1. silicon carbodiimide nitride (Si2CN4) (Aea2), Cr_C center: DD-RSH-CAM (remark: less sure for a partly filled d or f shell; the carriers may be the host's own; a charge may not be stable; this method missed its lab check) transition level above valence band (-2/-4) 6.68 eV, transition level below conduction band (-2/-4) 0.78 eV
2. bare a-Al2O3, surface Al atom (bonded to 3 O, and to C of the adsorbate; level with the adsorbate-free surface's top heavy atom) beside intact adsorbed InMe3, surface coverage 0.90 nm⁻²: HSE06 ΔSCF on r2SCAN+rVV10 geometries (remark: its lab check passed, but had no case like this; one small patch, and a learned potential made the glass; partly dissociated, with a bond stretched by over 18%; at best metastable, as a reacted form is lower) core-level Al 2p3/2 binding-energy shift (relative to the substrate's own line) -1.23 eV